Calculated properties

At the HSE06 level, Sc4PtCu2Al intermetallic [R-3m] shows a density of states within about 0.4 eV of the Fermi level of 0.511 states/eV per atom. According to PBEsol, a Si atom occupying a Ga lattice site in Ba2Mg2Ga intermetallic [P-1] (1 in every 6 substituted) has a density of states within about 0.4 eV of the Fermi level of 0.686 states/eV per atom. At the TM level, tin silicide (Sn2Si5) [P1] shows a density of states within about 0.4 eV of the Fermi level of 0.104 states/eV per atom. At the BEEF-vdW level, MgSc4AgZn2 intermetallic [C2/m] shows a density of states within about 0.4 eV of the Fermi level of 0.973 states/eV per atom.